Simulation summary

We ran hybrid DFT (HSE06) on B on Si's site next to interstitial Fe in diamond cubic Si [Fd-3m] (charge +1, spin 2, about Cs symmetry, nucleus: Si with 4 Si at 2.37 to 2.45 Å and 1 Fe at 2.49 Å, 2.49 Å from the atom with the most spin) and found that its atomic spin population (Voronoi partitioning) is 0.061 electrons, its s-orbital spin population in the atom's PAW sphere is 0.003 electrons, its PAW-sphere p spin population of the atom is 0.029 electrons and its integrated d spin density inside the atomic PAW sphere is -0.002 electrons.